DFT results

compound	symmetry	method	largest atomic moment [μB]	magnetisation [T]	lead of parallel spins over the best other order [meV per magnetic atom]
AlMo(OH)6	R3	r2SCAN+U+rVV10	1.79	0.00	-1
Na2HgMoF4	I4/m	r2SCAN+U	2.03	0.00	-286
nickel(II) metaborate	C2/c	r2SCAN	1.67	0.00	-11
sodium trifluoromanganate	I4/mcm	r2SCAN+U	4.20	0.00	-30